Calculations on an N atom (bonded to 2 H and C, and to Hf of the surface; donating an H bond to O) of intact adsorbed aniline on clean monoclinic HfO₂(001) surface (coverage 0.95 × 10¹⁴ cm⁻²) with HSE06 ΔSCF on r²SCAN+rVV10 geometries (remark: not checked against measurements; the surface is metastable, as it has a lower form) yield a N 1s core-level shift with respect to N bound to 2 H and C in gaseous aniline of 0.55 eV.
With r²SCAN ΔSCF on HSE06 geometries, we obtain for an N atom (bonded to 1 H at 1.02 Å and 2 Si at 1.77 to 1.80 Å; 1.8 Å into the amorphous Si3N4 from the interface at the N face (000-1) of Al0.25Ga0.75N) in a stack of Si3N4 on the polar faces of Al0.25Ga0.75N (remark: atoms' shifts narrowly missed their lab check; one small model of the interface; includes this model's interface dipole) a N 1s XPS peak shift toward higher binding energy from the average position inside the Al₀.₂₅Ga₀.₇₅N of 0.88 eV.
With PBEsol ΔSCF on r²SCAN+rVV10 geometries, we obtain for an N atom (in C5H9N2, which has no bond to the surface; bonded to 3 C; one of 2 alike) of reacted 1,3-dimethylimidazol-2-ylidene (turned into C5H9N2 (with H from the slab, with no bond to the surface)) on TiN(111), with a full layer of O in the places of the next N, and H on one O in three (coverage 1.08 per nm²) (remark: not checked against measurements; an idealized termination; other products may be lower; the hole is probably overscreened in this small cell; a charge-transfer final state, so the main line may lie higher) a core-level N 1s binding-energy shift (relative to N bonded to 3 C in gaseous IMe, after adding the adsorbate-free surface's work function) of -0.43 eV.
With HSE06 ΔSCF on r²SCAN+rVV10 geometries, we obtain for an N atom (in C4H10N; bonded to 2 C, and to Si of the surface) of reacted SiH3(NEt2) (split into SiH3 (on Si) and C4H10N (on Si)) on bare Si(100) p(2×2) surface with tilted dimers (coverage 0.85 × 10¹⁴ cm⁻²) (remark: not checked against measurements; other products may be lower) a core-level N 1s binding-energy shift (relative to N bonded to 2 C and Si in gaseous SiH3(NEt2)) of -1.04 eV.
With PBEsol ΔSCF on r²SCAN+rVV10 geometries, we obtain for an N atom (bonded to 2 C and Hf, and to Zr of the surface; one of 2 alike) of intact adsorbed Hf(NMe2)4 on clean monoclinic ZrO₂(1̄11) surface (coverage 0.75 × 10¹⁴ cm⁻²) (remark: not checked against measurements) a N 1s binding energy shift relative to N bonded to 2 C and one Hf in gas-phase TDMAH of -0.29 eV.
With r²SCAN ΔSCF on HSE06 geometries, we obtain for an N atom (bonded to 1 H at 1.01 Å and 2 Si at 1.70 to 1.74 Å; 5.1 Å from the defect's centre; 2.9 Å into the amorphous Si3N4 from the interface) at an N vacancy (charge -3; 5.8 Å into the amorphous Si3N4 from the interface) in a stack of SiO₂/Si₃N₄ (remark: atoms' shifts narrowly missed their lab check; one small model of the interface; atoms move off their sites) a N 1s core-level shift (CLS) referenced to the same atom in the defect-free cell of -0.67 eV.
With PBEsol ΔSCF on r²SCAN geometries, we obtain for a silicon–nitrogen divacancy (VSi–VN) in beta-Si₃N₄ (No. 176) (charge -1, on the N site with 3 Si at 1.73 Å and the N site with 3 Si at 1.73 to 1.74 Å, atom: N with 2 Si at 1.63 Å, 1.8 Å from the defect) (remark: such values missed their lab check) a N 1s binding energy shift with respect to the corresponding site in the pristine bulk of -2.91 eV and a ΔEB(N 1s) relative to the perfect-crystal N site average of -2.81 eV.
With r²SCAN ΔSCF on r²SCAN+rVV10 geometries, we obtain for an N atom (bonded to 2 N, and to 2 Ru of the surface) of intact adsorbed benzotriazole on Ru(0001), with a quarter layer of O in hcp hollows (2×2) (coverage 0.99 per nm²) (remark: not checked against measurements) a core-level N 1s binding-energy shift (relative to N bonded to 2 N in gaseous benzotriazole, after adding the adsorbate-free surface's work function) of -0.54 eV, an initial-state part of the N 1s shift (relative to N bonded to 2 N in gaseous benzotriazole, after adding the adsorbate-free surface's work function) of 2.81 eV and a final-state (screening) part of the N 1s shift (relative to N bonded to 2 N in gaseous benzotriazole, after adding the adsorbate-free surface's work function) of -3.35 eV.
With PBEsol ΔSCF on r²SCAN+rVV10 geometries, we obtain for an N atom (in C7H12HfNS; bonded to 2 C and Hf) of the adsorbed product of the step O-Hf(C5H5)(NMe2)2* + H2S → O-Hf(C5H5)(NMe2)(SH)* + HNMe2 (earlier: HfCp(NMe2)3 binds at O-H and loses NMe2 as HNMe2) on (101) surface of α-cristobalite SiO₂ with a single-silanol density of 4.9 nm⁻² (coverage 0.61 × 10¹⁴ cm⁻²) (remark: not checked against measurements; the product may have lower forms) a nitrogen 1s binding energy relative to that of N bonded to 2 C and one Hf in cyclopentadienyl tris(dimethylamino)hafnium vapour of 0.41 eV.
Calculations on a vacancy on the N sublattice (VN) in hexagonal GaN (charge +3, atom: N with 4 Ga at 1.87 to 1.99 Å, 3.2 Å from the defect) with HSE06 ΔSCF on r²SCAN geometries (remark: such values missed their lab check) yield a N 1s BE shift vs. pristine crystal of 1.40 eV.
With r²SCAN ΔSCF, we obtain for the Zn–N complex (Znᵢ–N_O) in wurtzite ZnO (No. 186) (charge +1, atom: N with 5 Zn at 1.94 to 2.03 Å, part of the defect) (remark: such values missed their lab check) a N 1s core-level shift with respect to N_O in the -1 charge state of 1.82 eV, an initial-state component of the N 1s XPS chemical shift, referenced to nitrogen substituting for oxygen in the -1 charge state of 1.83 eV and a core-hole screening contribution to the N 1s binding-energy shift with respect to substitutional N_O with charge -1 of -0.01 eV.
Calculations on the H–H complex (Hᵢ–Hᵢ) in zinc blende BN (charge 0, atom: N with 1 H at 0.99 Å and 3 B at 1.54 Å, 1.0 Å from the defect) with PBEsol ΔSCF on r²SCAN geometries (remark: such values missed their lab check) yield a N 1s BE shift vs. pristine crystal of 0.28 eV.